Calculated properties

We ran PBEsol on a (110) slab of monoclinic CoAl7 intermetallic (P2/m) (12.1 Å thick) (remark: doubtful) and found that its density of states within about 0.2 eV of the Fermi level is 0.495 states/eV per atom.
When a (110) thin film of NiPt intermetallic (~12 Å thick ({100} of the parent cubic lattice), outermost Pt replaced by Si) is calculated with PBE, the density of states within about 0.2 eV of the Fermi level is 1.132 states/eV per atom, the spin polarisation near the Fermi level is -34.73 % and the largest spin moment on one atom is 0.540 μB.